M-fergusonite lutetium orthoniobate, -2% uniaxial strain along [010] by r2SCAN (remark: doubtful) -> hole mass (harmonic mean over directions) 1.874 m_e